DFT results

crystal	space group	case	functional	remark	result
F⁻ + OsO2F⁺ ion-pair channel of gas-phase OsO2F2 under electron impact	-	-	CCSD(T)//ωB97X-D3(BJ)	not checked against measurements; some of this molecule's thresholds have a large triples correction	thermodynamic energy threshold E_thr at 0 K 10.12 eV
Cl at the Σ3 (112)[1-10] symmetric tilt grain boundary in fcc Rh	-	one solute atom per 0.71 nm²	r2SCAN meta-GGA	only its sign was checked against measurements	Δ(2γ_int) per solute atom in the Rice-Wang model, solute at its most stable site on either fracture surface (negative = embrittling) -4.17 eV; segregation-induced change in ideal work of fracture per unit area, solute at its most stable site on either fracture surface -0.94 J m⁻²
bixbyite In2O3	Ia-3	Li on In's site, on the In site with 6 O neighbours at a mean 2.19 Å, net spin 1 μB at charge -1 and 0 μB at charge -2	DD-r2SCAN	one charge is never the lowest (negative U); the host also self-traps holes; from an extrapolated curve; such barriers missed their lab check, and real ones can be far lower	classical barrier for hole capture at charge state -2 (configuration-coordinate diagram) 0.24 eV
gaseous Mo(NH2)2	-	name: diamidomolybdenum	B2GP-PLYP-D3(BJ)//ωB97X-D3(BJ)	not checked against measurements	VIE 7.21 eV; adiabatic ionisation potential (AIP) 6.80 eV
anatase (titanium(IV) oxide)	-	N_O center, charge -1, atom: Ti with 1 N at 1.92 Å and 5 O at 1.94 to 2.12 Å, 1.9 Å from the defect	PBEsol ΔSCF on r2SCAN geometries	such values missed their lab check, which had only other elements	Ti 2p core-level shift (CLS) referenced to the ideal bulk crystal -0.61 eV
two-atom system of uncharged He and Tc in free space	-	lowest electronic state found, relative to the separate atoms	scalar-relativistic CCSD(T)	not checked against measurements	E_int at R = 1.3 Å 4.856 eV; E_int at R = 1.4 Å 3.464 eV; E_int at R = 1.5 Å 2.690 eV; E_int at R = 1.6 Å 2.177 eV; E_int at R = 1.8 Å 1.267 eV; E_int at R = 2 Å 0.826 eV
gaseous GaH(NH2)2	-	name: diamidohydridogallium	B2GP-PLYP-D3(BJ)//ωB97X-D3(BJ)	not checked against measurements; the ion is at best metastable	EA (adiabatic) -0.38 eV; first VDE of the corresponding monoanion 0.46 eV
gas-phase reaction Se(iPr)2 → Se(iPr) + iPr	-	-	a collision-limit estimate on CCSD(T)//PBE0-D3(BJ)	not checked against measurements	log10 of an upper bound on the high-pressure rate constant in s⁻¹ at 200 °C -9.1; log10 of an upper bound on the high-pressure rate constant in s⁻¹ at 300 °C -3.9; log10 of an upper bound on the high-pressure rate constant in s⁻¹ at 400 °C -0.3
gaseous Zn(NHMe)	-	name: (methylamido)zinc	ωB97M-V//ωB97X-D3(BJ)	a ground state's spin is unsure; spin-contaminated; the ion is at best metastable	energy of the relaxed cation relative to the cation at the neutral geometry -0.11 eV
H-Si(100) surface (2×1, 1 H on each dimer atom)	-	etch step (*Si)2(*SiH)SiH + HCl(g) → (*Si)2SiHCl + *SiH2 (HCl breaking the Si-Si dimer bond; biaxially strained by +2%), 1.23 nm² cell	HSE06-D3(BJ)//r2SCAN+rVV10	not checked against measurements	E_ads = E(surface + reactant) − E(surface) − E(reactant) -0.16 eV; reaction energy from separated reactants to product -0.97 eV
amorphous indium gallium zinc oxide with an atomic ratio of In:Ga:Zn = 10:1:1	-	O atom (bonded to 3 In at 2.08 to 2.16 Å), defect-free, quenched sample 2	HSE06 on r2SCAN geometries	such values missed their lab check; a learned potential made the glass	C_Q(¹⁷O) 5.45 MHz
amorphous InGaZnO4 of low density (5.24 g/cm³)	-	O atom (bonded to 2 In, 1 Ga and 1 Zn; to 1 In, 1 Ga and 1 Zn without the defect; 3.75 Å from the defect) at interstitial H (charge -1; as a hydroxyl; nearest metals Zn at 2.5 Å, Ga at 2.5 Å, In at 2.6 Å, In at 2.7 Å and Zn at 3.0 Å)	LAK on r2SCAN geometries	such values missed their lab check; a learned potential made the glass; metals trap two of the electrons, and in HSE06 such forms are almost never as stable as charge +1; includes a lasting rearrangement of the glass	C_Q(¹⁷O) -2.64 MHz
hexagonal rhenium diboride	-	-	r2SCAN meta-GGA	not checked against measurements	dimensionless electron–phonon coupling λ_el-ph 0.230; transport e-ph coupling strength in the a direction, λ_tr,a 0.283; transport electron-phonon coupling constant λ_tr along c 0.264; ω_log 35.4 meV
gas-phase reaction Ge(nPr)Cl3 → GeHCl3 + propene	-	-	CCSD(T)//PBE0-D3(BJ)	not checked against measurements	reaction enthalpy at 298 K 132.0 kJ/mol
bare Cu(100) surface	-	ordered monolayer of the phosphonic acid C10H6F17O3P (R-PO(OH)2 → RPO3H* + ½ H2, R = 1H,1H,2H,2H-perfluorodecyl), 2.25 molecules per nm², 1 per cell	BEEF-vdW on rev-vdW-DF2 geometries	not checked against measurements	monolayer formation energy per molecule from the uncoated substrate and the vapor (negative values favorable) -1.77 eV; substrate workfunction (WF) before SAM deposition 4.73 eV
hydrolytic cleavage of the scandium–nitrogen bond of the ScN model compound Sc(OH)2(H2O)-NHSc(OH)2(H2O) by H3O⁺ in aqueous acid	-	3 further explicit waters, etchant at 1 mol/L, hydrolysis	r2SCAN-D4/SMD//B3LYP-D4	this method missed its lab check; the change with temperature is unreliable; the metal has fewer neighbors than in many solids, so may react far more easily than its film; the metal may hold too few waters; ωB97M-V's barriers on metals are below measured ones; forms with a further bridge, which can be much lower, were left out	per-bond log10 TST rate (rate in s⁻¹) for 1 M etchant at T = 80 °C 5.0; per-bond log10 TST rate (rate in s⁻¹) for 1 M etchant at T = 160 °C 6.2
interstitial O at the asymmetric 61.9° grain boundary (1 -5 5)/(-7 -1 1) (Σ17) in fluorite CoSi2	-	site ranked 1 of 77 from the most stable by a learned potential, 0.99 solute atoms per nm²	RPBE	not checked against measurements; may depend on the cell's size	segregation energy E_seg referenced to the lowest-energy site in bulk CoSi2 (negative = favorable) -1.47 eV
reaction 6 Al(CH3CH(CH2)CH3)3(g) + Ru(CO)5(g) → RuAl6(s) + 9 CH3CH(CH3)CH3(g) + 9 CH3C(CH2)CH3(g) + 5 CO(g)	-	-	r2SCAN+rVV10//rev-vdW-DF2	this method missed its lab check, putting depositions too far uphill	ΔE_el for the reaction 1.33 eV; ΔG at 200 °C with each gas at 1 bar -10.64 eV; ΔG at 300 °C with each gas at 1 bar -12.97 eV; ΔG at 400 °C with each gas at 1 bar -15.26 eV
[MnO3(OH)]- in aqueous media	-	tetrahedral, doublet	B3LYP-D4/C-PCM with no outer waters	-	r(O–H) for the most positive H 0.973 Å; zero-point energy 58.7 kJ/mol; coordination number of Mn 4
h-BN	P63/mmc	C on N's site, at the measured lattice, charge 0, spin 1/2, about D3h symmetry, nucleus: N with 3 B at 1.44 to 1.45 Å, 2.54 Å from the atom with the most spin, mean of 6 alike	HSE06 hybrid DFT	-	¹⁴N principal hyperfine coupling constant (smallest in magnitude) -0.39 MHz; nitrogen-14 hyperfine interaction tensor eigenvalue with the middle absolute value -0.96 MHz; largest-magnitude principal value of the ¹⁴N hyperfine tensor 2.95 MHz; core-polarization correction to the ¹⁴N Fermi-contact hyperfine coupling -1.25 MHz
amorphous indium gallium zinc oxide with an atomic ratio of In:Ga:Zn = 5:1:6	-	O atom (neighbours Zn at 1.92 Å (which has 4 O), Zn at 1.99 Å (3 O), Zn at 2.09 Å (4 O); H at 2.29 Å; 1.69 Å from the defect) at an O vacancy holding one H (charge -1; as H on metal; the missing O was bonded to 1 In, 1 Ga and 2 Zn; nearest metals Zn at 1.9 Å, Ga at 1.9 Å, In at 2.2 Å, Zn at 2.3 Å and Zn at 3.4 Å)	r2SCAN meta-GGA	not checked against measurements; a learned potential made the glass; it may ionize in a larger cell; metals trap two of the electrons, and in HSE06 such forms are almost never as stable as charge +1; without the cell's charged background, about 0.2 eV higher per unit of positive charge; with the core hole its sign may differ	initial-state O 1s core-level binding energy shift relative to the O average in the defect-free film -0.83 eV; initial-state ΔBE(O 1s) vs. the same atom without the defect -0.80 eV
rock-salt ZrN	Fm-3m	H on N's site	DFT (PBEsol)	not checked against measurements	isotropic elastic dipole (positive for lattice expansion) 0.0 eV
solid Ru(C5H5)(CO)2I	-	molecular crystal, space group P21/c, 4 formula units per primitive cell, an ordered model of a disordered crystal	rev-vdW-DF2	-	volumetric mass density 2.660 g/cm^3; lattice parameter (unique axis) 9.890 Å; wavenumber of the softest optical mode at Γ 9 cm-1
Si-terminated B20 RhSi(110) with a flat, clean surface	-	cut with its top layer 0.61 Å above the next (Rh/Si) layer, primitive surface cell	PBEsol + Boltzmann transport	the same calculation in r2SCAN missed its lab check on pure metals; leaves out conduction by topological surface states	diffuse scattering fraction 1 - p (0 for specular scattering) 0.147; Δρ·d per surface, thick-film limit, averaged over current directions 20.70 μΩ cm nm; excess resistivity × film thickness per surface, thick-film limit, for current flow along [001] 19.76 μΩ cm nm; excess resistivity × film thickness per surface, thick-film limit, for current flow along [1-10] 21.64 μΩ cm nm; unrelaxed 1 − p, with p the Fuchs specularity parameter (0 for specular reflection) 0.140; excess resistivity × film thickness per surface, thick-film limit, assuming completely diffuse surface scattering 140.84 μΩ cm nm
H-covered (0001) surface of AlN	-	reaction NH3(g) + H* → NH2* + H2(g) (exchange with a surface group; the molecule's H atom bonds to the surface group's H atom, and the rest of the molecule stays on the surface) at a surface Al atom, H on three top atoms in four, 1.00 nm² cell	r2SCAN+rVV10	not checked against measurements	surface reaction barrier from the adsorbed reactant, E_act 1.47 eV; relative energy of the transition state (zero = separated reactants) -1.27 eV; reverse activation energy from the adsorbed products 0.68 eV
Al/Ir-terminated IrAl(110) with adsorbed NH	-	-	optB88-vdW//rev-vdW-DF2	the same calculation in rev-vdW-DF2 missed its lab check	energy of formation from NH3(g) and H2(g) -0.20 eV
strontium-doped Hf0.5Zr0.5O2 in the polar Pca2_1 phase, Sr on 3.12% of cation sites with compensating V_O on 1.56% of O sites	-	(111) film at +3% biaxial strain, one quasi-random Zr16Hf15SrO63 cell, single domain, axis 1 the long one and 3 along the polarization as counted from fluorite	r2SCAN meta-GGA	not checked against measurements; functionals disagree widely	piezoelectric strain coefficient d33,f of a clamped thin film, normal to the film plane 2.27 pm/V
tetragonal (P42/nmc) ZrO2 with Er on 6.25% of the cation sites and compensating vacancies on 1.56% of the O sites	-	clamped to the polar phase's (001) plane at 0% biaxial strain, in its own lowest orientation, one quasi-random Zr30Er2O63 cell	DFT-LDA	not checked against measurements	smallest pseudocubic lattice constant 5.030 Å; length of the middle pseudocubic axis 5.033 Å; longest pseudocubic lattice parameter 5.219 Å
nitrogen adatom on free-standing single-layer 1T-SnS2	-	-	HSE06 hybrid DFT	the same atoms are lower as another defect; such sites, shapes and spins missed their lab check	nearest-neighbour N–S distance in charge state -1 1.56 Å; height of the N atom above the outermost atomic plane (q = -1) 0.41 Å; Bader partial charge on the N atom, cell charge -1 -1.42 e
Al/Co-terminated CoAl(110) with adsorbed AlCl	-	-	RPBE//rev-vdW-DF2	the same calculation in rev-vdW-DF2 missed its lab check on binding energies	G_ads (harmonic), 10 Pa, 200 °C -1.45 eV; G_ads (harmonic), 10 Pa, 300 °C -1.22 eV; G_ads (harmonic), 10 Pa, 400 °C -0.98 eV
amorphous In-Ga oxide (In:Ga = 3:1)	-	In atom (neighbours O at 2.06, 2.11, 2.16, 2.25 and 2.32 Å; H at 1.89 Å; nearest metal In at 3.26 Å; 1.89 Å from the defect) at interstitial H (charge -1; as H on metal; nearest metals In at 1.9 Å, In at 2.0 Å, Ga at 3.0 Å, In at 3.1 Å and In at 3.4 Å)	HSE06 on r2SCAN geometries	such values missed their lab check, which had only other elements; a learned potential made the glass; usually not the lowest form at this charge; includes a lasting rearrangement of the glass	quadrupole coupling constant C_Q of ¹¹⁵In 200 MHz; quadrupolar asymmetry 0.47
*NH3 + *O → *NH2 + *OH on the mixed Co/Si-terminated CoSi(100) surface	-	-	r2SCAN+rVV10//rev-vdW-DF2	the same calculation in rev-vdW-DF2 missed its lab check; the energy of spin polarization is rev-vdW-DF2's; a lower minimum lies just before the saddle; the slab's lower magnetic state isn't used	transition-state energy relative to the separately adsorbed reactants 0.86 eV